Calculated properties

At the r²SCAN level, CuV3O8 [C2/m] (+1% biaxial strain in the (010) plane, other dimensions held) (remark: doubtful) shows a density of electronic states g(E) within roughly 0.4 eV on either side of the Fermi level of 0.234 states/eV per atom and a strain energy of 15.84 meV per atom.